DFT results

- tetragonal TiNb2Mo3(110) slab (space group P4/mmm), 4.5 Å thick film: PBEsol density of states within about 0.2 eV of the Fermi level 1.513 states/eV per atom
- CoPt2Pd2 (space group I4/mmm), (110) surface, 7.6 Å film: PBEsol density of states within about 0.2 eV of the Fermi level 1.274 states/eV per atom, spin polarisation near the Fermi level -22.23 %, largest spin moment on one atom 2.055 μB
- tetragonal Fe4Zn3(101) slab (space group I4/mmm), 8.6 Å thick film: N12 density of states within about 0.2 eV of the Fermi level 0.913 states/eV per atom, spin polarisation near the Fermi level -19.93 %, largest spin moment on one atom 2.568 μB
- Ba3Sr2Pd (space group Immm): MS-PBEl density of states within about 0.2 eV of the Fermi level 0.973 states/eV per atom